Computed values

| formula | symmetry | method | remark | result |
|---|---|---|---|---|
| Al2AsSb | R3m | PBEsol+D3(BJ) | - | hole mass (harmonic mean over directions) 0.206 m_e; shear modulus (Hill average) 33.42 GPa; Young's modulus (Hill average) 85.47 GPa; elastic constant C11 115.6 GPa; elastic constant C12 41.46 GPa |
| PbSi2N4 | Cc | r2SCAN | - | hole mass (harmonic mean over directions) 1.227 m_e |
| Ru5Si3 | Pbam | PBEsol | doubtful: the average over energy may be far from the value at the Fermi level itself, and can even change the other way | density of states within about 0.4 eV of the Fermi level 0.722 states/eV per atom |
| ordered ZnGa0.5Al1.5O4 | Cm | PBE | - | shortest distance from Al to its first shell of neighbours 1.757 Å; longest distance from Al to its first shell of neighbours 2.049 Å |